AlBrI on Al-terminated gamma-TiAl(110) by RPBE//rev-vdW-DF2 (remark: the same calculation in rev-vdW-DF2 missed its lab check) -> E_f (vs. Al(s), HBr(g), HI(g), H₂(g)) -3.02 eV
non-crystalline InGaZnO₄ formed by cooling at 270 kelvin per picosecond, H atom (neighbours Ga at 1.76 Å (which has 5 O), In at 2.02 Å (5 O); nearest O at 2.46 and 2.56 Å) at an O vacancy holding one H (charge -1; as H on metal; the missing O was bonded to 2 In and 1 Ga; nearest metals Zn at 1.5 Å, In at 1.9 Å, Zn at 2.1 Å, Zn at 2.6 Å and Ga at 3.0 Å) by HSE06 on r2SCAN geometries (remark: such values missed their lab check, which had only other elements; a learned potential made the glass; metals trap two of the electrons, and in HSE06 such forms are almost never as stable as charge +1; includes a lasting rearrangement of the glass) -> electric quadrupole coupling constant C_Q of the ²H nucleus 0.063 MHz, asymmetry parameter η of the electric field gradient tensor 0.04